DFT results

## O vacancy in the near-interface region of crystalline monoclinic ZrO2(001) on amorphous SiO2, 1.8 Å into the monoclinic ZrO2 from interface 2, at a site bonded to 3 Zr
HISS results
remark: one site in one model; not converged with the cell's size; the same calculation in HSE06 missed its lab check
E(+2/+1) − Ev, m-ZrO2: 4.76 eV